First-principles data

Task: estimate the r2SCAN+D3(BJ) result for triclinic C$_{16}$H$_{11}$N$_{3}$ in #2 (under 4 GPa pressure) (remark: doubtful: the cell isn't fully relaxed).
Answer: calculated lowest direct band-gap energy E$_{dir}$ 1.625 eV

Q: What does DFT-LDA give for hexagonal LaFCl$_{2}$ in #194?
A: The calculated lowest direct band-gap energy E$_{dir}$ is 4.127 eV.

Task: estimate the HSE06 hybrid DFT result for trigonal ScCsSe$_{2}$O$_{8}$ in #164.
Answer: calculated lowest direct band-gap energy E$_{dir}$ 5.811 eV and median optical excitation energy 12.09 eV

Task: estimate the r2SCAN meta-GGA result for orthorhombic ordered Sr$_{0.5}$Ca$_{0.5}$PdO$_{3}$ in #38 (-2.4% uniaxial deformation along [010], cell otherwise fixed).
Answer: calculated lowest direct band-gap energy E$_{dir}$ 0.918 eV

Task: estimate the HSE06 hybrid DFT result for monoclinic Ba$_{2}$GeSe$_{4}$ in #11.
Answer: calculated lowest direct band-gap energy E$_{dir}$ 2.450 eV

Q: What does SCAN+rVV10 give for rhombohedral LiTePSe in #160?
A: The calculated lowest direct band-gap energy E$_{dir}$ is 0.196 eV.

Task: estimate the GW (G₀W₀@r2SCAN) result for triclinic C$_{18}$H$_{14}$O$_{2}$Se$_{2}$ in #2 (with the lattice vectors of C$_{18}$H$_{14}$O$_{2}$S$_{2}$).
Answer: calculated lowest direct band-gap energy E$_{dir}$ 2.315 eV

Task: estimate the DD-RSH-CAM result for monoclinic NbNO$_{2}$F$_{6}$ in #12 (with the lattice vectors of VNO$_{2}$F$_{6}$).
Answer: calculated lowest direct band-gap energy E$_{dir}$ 10.02 eV